{"compound": "GaAlN2", "space_group": "C222", "system": "neutral Ga-on-Al antisite, under -1.5% of biaxial strain in the (110) plane ({100} on the underlying cubic axes), 32-atom cell", "method": "HSE06@PBE", "calculated widest gap near the Fermi level [eV]": 4.157, "calculated gap between filled and empty levels [eV]": 4.157}
{"compound": "ordered In0.5Ga0.5Te", "space_group": "P63mc, #186", "system": "two-dimensional structure, thickness 1 layer", "method": "PBE+D3(BJ)", "remark": "doubtful", "mean electron effective mass [electron masses]": 0.13}
{"compound": "NaSnS2(11-20) surface", "space_group": "R-3m, #166", "system": "5.8 Å slab", "method": "SevenNet-l3i5 (machine-learned potential)", "surface energy [J/m²]": 0.26}
{"compound": "ordered Mg0.5Cd0.5Cl2", "space_group": "C2/m, #12", "method": "MACE-MPA-0+D3(BJ) (machine-learned potential)", "formation energy [eV per atom]": -1.69}
{"compound": "TiCo3N", "space_group": "Pm-3m, #221", "method": "DFT-PBEsol", "net magnetic moment [μB per atom]": 0.46}
{"compound": "Li2NbBiO6", "space_group": "R-3", "method": "DFT-PBEsol", "bulk modulus [GPa]": 128}
{"compound": "Ga3PAsSb", "space_group": "P3m1, #156", "method": "DFT-PBE", "lattice constant a [Å]": 4.119, "lattice constant c [Å]": 10.12, "density [g/cm³]": 4.880, "mean distance to the nearest neighbour [Å]": 2.474, "shortest distance between two atoms [Å]": 2.378}
{"compound": "CoNiSi4(1 0 1) surface", "space_group": "P4/mmm, #123", "system": "6.2 Å slab", "method": "DFT-PBE", "remark": "doubtful", "density of states within about 0.2 eV of the Fermi level [states/eV per atom]": 0.222}
{"compound": "MgFeB4", "space_group": "P6/mmm, #191", "method": "DFT-PBE", "lattice constant a [Å]": 3.000, "lattice constant c [Å]": 6.609, "density [g/cm³]": 3.978, "mean distance to the nearest neighbour [Å]": 1.953, "shortest distance between two atoms [Å]": 1.732}
{"compound": "TiTaSi4", "space_group": "F222", "system": "Nb substituting for Ti, 1 in 6", "method": "DFT-r2SCAN", "density of states within about 0.4 eV of the Fermi level [states/eV per atom]": 0.272}
{"compound": "Zn2SnGeO6", "space_group": "Ima2, #46", "method": "DFT-r2SCAN", "hole mass (harmonic mean over directions) [m_e]": 2.181}
{"compound": "NbN", "space_group": "I41md", "method": "rVV10", "calculated smallest direct gap [eV]": 0.699}